{"compound": "ScPt6Ga", "space_group": "#123", "method": "r²SCAN", "formation energy [eV/atom]": -0.8}
{"compound": "MgCuGaTe3", "space_group": "Cm", "method": "r²SCAN", "formation energy [eV/atom]": -0.5}
{"compound": "In4NP2As", "space_group": "#156", "method": "GGA-PBEsol", "formation energy [eV/atom]": 0.0}
{"compound": "MgScBi", "space_group": "#129", "method": "r²SCAN", "formation energy [eV/atom]": -0.5}
{"compound": "Ta2Ni3PdAu2", "space_group": "#72", "system": "50% unlike-species pairs, Ibam ordering", "method": "r2SCAN+rVV10", "remark": "doubtful: it includes the strain energy of another functional's geometry", "formation energy [eV/atom]": -0.2}
{"compound": "Mn3FePt4", "space_group": "#10", "method": "GAM", "remark": "doubtful: it includes the strain energy of another functional's geometry", "formation energy [eV/atom]": -0.4}
{"compound": "ilmenite-type ZnTiO3", "space_group": "R-3", "method": "WC", "formation energy [eV/atom]": -2.6, "experimental value": "formation enthalpy -309.1 kcal/mol (298 K)"}
{"compound": "MoIr5Si4", "space_group": "#123", "method": "GGA-PBEsol", "formation energy [eV/atom]": -0.4}
{"compound": "NiSn2", "space_group": "#69", "method": "r²SCAN", "remark": "doubtful: it includes the strain energy of another functional's geometry", "formation energy [eV/atom]": 0.0}
{"compound": "Li2AgAuP4", "space_group": "#1", "method": "PET-MAD-S 1.6 (machine-learned potential)", "formation energy [eV/atom]": -0.3}
{"compound": "CdAt2", "space_group": "I-42d", "method": "r²SCAN", "formation energy [eV/atom]": -0.8}
{"compound": "AgBGeO4", "space_group": "I-4", "method": "MACE-MPA-0+D3(BJ) (machine-learned potential)", "formation energy [eV/atom]": -1.7}
{"compound": "Nb2MoAl7Co", "space_group": "#8", "method": "AM05", "remark": "doubtful: it includes the strain energy of another functional's geometry", "formation energy [eV/atom]": -0.3}
{"compound": "Zr4GaSi", "space_group": "#97", "method": "r2SCAN+SOC", "formation energy [eV/atom]": -0.7}
{"compound": "Zn2SbTi3O8", "space_group": "#166", "method": "optPBE-vdW", "formation energy [eV/atom]": -2.3}
{"compound": "BeCuGaS3", "space_group": "#9", "method": "MS1", "remark": "doubtful: it includes the strain energy of another functional's geometry", "formation energy [eV/atom]": -0.7}
{"compound": "Cs2TiBr4I2", "space_group": "Immm", "method": "PET-OMat-S (machine-learned potential)", "formation energy [eV/atom]": -1.5}
{"compound": "Nb4Co3Ni3Al2", "space_group": "Pm", "method": "AM05", "remark": "doubtful: it includes the strain energy of another functional's geometry", "formation energy [eV/atom]": -0.3}
{"compound": "MnRu4CuGa2", "space_group": "#123", "method": "LDA", "formation energy [eV/atom]": -0.1}
{"compound": "Ba2ZnWO6", "space_group": "Fm-3m", "method": "r²SCAN", "formation energy [eV/atom]": -2.7}
{"compound": "NbFe2Ni5", "space_group": "I4/mmm", "method": "SCAN+rVV10", "remark": "doubtful: it includes the strain energy of another functional's geometry", "formation energy [eV/atom]": 0.0}
{"compound": "CsLiIrCl6", "space_group": "#149", "method": "r²SCAN", "formation energy [eV/atom]": -1.3}
{"compound": "LuNi2Si3", "space_group": "#139", "method": "r²SCAN", "formation energy [eV/atom]": -0.7}
{"compound": "Al2B2P3As", "space_group": "#156", "method": "GGA-PBEsol", "formation energy [eV/atom]": -0.1}